Simulation summary

We ran r2SCAN on Sn substituting for Si at the vacancy-type Frank partial dislocation in Si [Fd$\bar{3}$m] (Burgers vector 1/3⟨111⟩, line along ⟨110⟩, fault plane (111), core structure: 5/7 ring, with every atom fourfold, one defect per 15.4 Å of line) and found that its distance from Sn to its nearest atom (in the bulk, charge 0) is 2.53 Å, its Löwdin charge of Sn (in the bulk, charge 0) is 0.17 e and its relaxation volume (in the bulk, charge 0) is 11.8 Å³.